Computed values

Q: What does HLE17 give for rock-salt americium phosphide(110) (8.0 Å film)?
A: The D(E) averaged from about 0.2 eV below to about 0.2 eV above E_F is 0.665 states/eV per atom, the electron spin polarization in an energy window around E_F is 97.25 % and the highest spin moment of any atom is 6.641 Bohr magnetons.

Q: What does r2SCAN give for the (110) surface of Sc2AsSb in P4/mmm (8.4 Å film)?
A: The D(E) averaged from about 0.2 eV below to about 0.2 eV above E_F is 0.130 states/eV per atom.

Q: What does LDA (VWN) give for 1T-tantalum ditelluride in No. 164?
A: The D(E) averaged from about 0.2 eV below to about 0.2 eV above E_F is 0.621 states/eV per atom and the avg. Fermi velocity v_F is 4.905 10⁵ m/s.

Q: What does HSE06 give for CaIrPtSi2 in P4/nmm?
A: The D(E) averaged from about 0.2 eV below to about 0.2 eV above E_F is 0.296 states/eV per atom.

Task: estimate the r2SCAN result for tetragonal YAlSi(110) in No. 109 (5.7 Å film).
Answer: D(E) averaged from about 0.2 eV below to about 0.2 eV above E_F 0.468 states/eV per atom

Q: What does HSE06 give for tetragonal CoNi2Zn(100) in No. 139 (5.3 Å film) (remark: doubtful: the cells may be in different spin or electronic states, so their differences needn't come from the stated change)?
A: The D(E) averaged from about 0.2 eV below to about 0.2 eV above E_F is 0.208 states/eV per atom, the electron spin polarization in an energy window around E_F is -4.35 % and the highest spin moment of any atom is 2.066 Bohr magnetons.

Task: estimate the PBEsol result for HfPtPdCu in I-4m2.
Answer: D(E) averaged from about 0.2 eV below to about 0.2 eV above E_F 0.358 states/eV per atom, avg. Fermi velocity v_F 5.578 10⁵ m/s, arithmetic mean of the Voigt and Reuss shear moduli 78.94 GPa, VRH Young's modulus 209.8 GPa, elastic stiffness coefficient c11 259.4 GPa and elastic stiffness coefficient c12 177.5 GPa

Q: What does r2SCAN give for orthorhombic Mg3PdCu in No. 63?
A: The D(E) averaged from about 0.2 eV below to about 0.2 eV above E_F is 0.323 states/eV per atom.

Q: What does r2SCAN+rVV10 give for monoclinic Sc3Te2Se2(110) in No. 12 (11.1 Å film)?
A: The D(E) averaged from about 0.2 eV below to about 0.2 eV above E_F is 0.297 states/eV per atom.

Task: estimate the HSE06 result for cubic MgYPdAg(110) in No. 216 (12.0 Å film).
Answer: D(E) averaged from about 0.2 eV below to about 0.2 eV above E_F 0.535 states/eV per atom

Task: estimate the r2SCAN+SOC result for orthorhombic Pd3CuZn in No. 63 (remark: doubtful).
Answer: D(E) averaged from about 0.2 eV below to about 0.2 eV above E_F 0.386 states/eV per atom

Task: estimate the PBEsol result for cubic TiIrPdCu in No. 216.
Answer: D(E) averaged from about 0.2 eV below to about 0.2 eV above E_F 0.324 states/eV per atom, avg. Fermi velocity v_F 3.917 10⁵ m/s, elastic stiffness coefficient c11 219.2 GPa, elastic stiffness coefficient c12 222.4 GPa and elastic stiffness coefficient c44 120.9 GPa